formula	space group	system	theory	remark	result
Cs4 F19 K3 Mg6	I4/mmm, tetragonal	-	r²SCAN+rVV10	-	bulk modulus B 65 GPa
SrSi4O9	P21	-	DFT-HSE06	-	computed energy gap 6.6 eV
LiSi2As3	Cc	interstitial H	r²SCAN+rVV10	-	binding energy for single-H insertion -0.88 eV; relaxation volume Ω_rel of an interstitial hydrogen atom 7.9 Å^3; M_tot(host cell + one H atom) − M_tot(host cell) 0.00 μB
In7 Ir8 K15 O30	P-1, triclinic	-	the study of doping limits (r²SCAN, against HSE06's band edges)	-	p-type doping limit relative to the valence band maximum -2.16 eV; E_CBM − E_pin for n-type doping 2.18 eV
Eu1 Hf1 O12 Sc2 Y2	Cm, monoclinic	-	DFT-r2SCAN	the magnetic order is undecided	net magnetic moment μ 0.0 μB per atom
Br3 Li1 Pb3 Se4 Si1	P3m1, trigonal	-	DFT-HSE06	-	mean atomic volume 40 Å³/atom
Al2 Ba1 La9 N8	P4mm, tetragonal	-	DFT-r2SCAN	the magnetic order is undecided	largest atom-resolved magnetic moment 0.10 μB; spontaneous magnetization 0.03 T; abs((N_↑ − N_↓)/(N_↑ + N_↓)) at EF 0.00 %
Cd1 Pt4 S5	I-4m2, tetragonal	-	r²SCAN+rVV10	-	net magnetic moment μ 0.0 μB per atom
B5As3S3	Pna21	(010) surface	r²SCAN+rVV10	-	VBM depth below vacuum 5.5 eV
Ta4Zn2C3	P-3m1	-	DFT-r2SCAN	-	net magnetic moment μ 0.0 μB per atom
Al1 B4	Pnma, orthorhombic	-	DFT-r2SCAN	-	net magnetic moment μ 0.0 μB per atom
Bi1 Na2 O6 Sb1	R3, rhombohedral	-	DFT-HSE06	-	formation enthalpy -1.4 eV per atom
O6 Tl2 W1	P2/c, monoclinic	-	DFT-HSE06	-	mean atomic volume 13 Å³/atom
Ni3Sn2Sb	Immm	-	DFT-r2SCAN	-	crystallographic density Dx 8.70 g/cm³; formation energy with respect to competing phases 69 meV atom⁻¹; cohesive energy of the solid 4.01 eV per atom; density of states at the Fermi level 0.56 per eV per atom
Cu16 Sc6 Si7	Fm-3m, cubic	-	DFT (LDA)	-	computed energy gap 0.0 eV
defect chalcopyrite CdAl2S4	I-4	Be on Al's site	r²SCAN+rVV10, against HSE06's band edges	-	donor level below the CBM 2.92 eV; acceptor transition level of the dopant relative to the valence-band maximum 1.10 eV; deepest defect transition level, from the nearer of the VBM and CBM 1.10 eV
Nb3 O6 Sc1	P63/mcm, hexagonal	-	DFT-r2SCAN	-	net magnetic moment μ 0.0 μB per atom
NaSr4SiS4	I-4	neutral S vacancy, S-rich	DFT-r2SCAN	-	energy of formation 5.1 eV
Ag1 N8 Na7 O8 Si8	P1, triclinic	-	derived from HSE06, and from the study of self-trapping (r²SCAN+rVV10, with the carrier's self-interaction removed), with any spin-orbit correction	-	computed conduction band minimum relative to the small hole polaron level, with any spin-orbit correction to Eg 2.53 eV
TbPt2Sn	P63/mmc	-	DFT-r2SCAN	-	bulk modulus B 142 GPa
Ba8 Ga3	P-1, triclinic	-	DFT-PBEsol	-	mean atomic volume 39 Å³/atom
Mo1 N2 Sc1	P63/mmc, hexagonal	(10-12) slab	DFT-r2SCAN	-	E_surf 1.0 J/m^2
LiTcO4 (lithium pertechnetate)	F-43m, cubic	-	DFT-HSE06	-	computed lowest direct bandgap 5.22 eV
Ca2SnO4 (calcium orthostannate)	Pbam, orthorhombic	-	DFT-r2SCAN	-	formation enthalpy -2.7 eV per atom
PbBi2S4	Pnma	-	DFT-HSE06	-	computed energy gap 1.6 eV
KHC2O	P1	-	DFT-HSE06	-	computed energy gap 0.4 eV
L12 Mg3In	Pm-3m	interstitial H	DFT-r2SCAN	-	binding energy for single-H insertion -0.14 eV; relaxation volume Ω_rel of an interstitial hydrogen atom -0.4 Å^3; M_tot(host cell + one H atom) − M_tot(host cell) 0.00 μB
In1 O6 Pa1 Ra2	P4/mmm, tetragonal	(201) slab	DFT-r2SCAN	-	E_surf 1.2 J/m^2
Ag3 As1 Hg1 O4 Te1	P213, cubic	-	DFT-r2SCAN	-	bulk modulus B 48 GPa
Fe1 La1 Si1	P4/nmm, tetragonal	-	DFT-r2SCAN	-	mean atomic volume 21 Å³/atom
N3 O6 Sc7	P-31m, trigonal	-	DFT-HSE06	-	computed lowest direct bandgap 3.68 eV
Ta1 Te1	P4/nmm, tetragonal	(001) slab	r²SCAN+rVV10	-	E_surf 0.3 J/m^2